Calculated properties

Q: What does rev-vdW-DF2 give for the band of the Hf-O stretch of O bonded to Hf and Mg (mixed with the Mg-O stretch of O bonded to Hf and Mg; one mode per cell) at the reacting site after the step Mg-O-H* + HfCl4 → Mg-O-HfCl3* + HCl (earlier: MgCp2 binds at O-H and loses Cp as CpH, then H2O replaces the grafted group's Cp with OH, releasing CpH) on alpha-cristobalite SiO2 (101) surface carrying 4.9 × 10¹⁴ single silanols/cm² (1.6 nm² cell) (remark: such values missed their lab check in r2SCAN+rVV10; the product may have lower forms)?
A: The harmonic wavenumber is 902 cm⁻¹.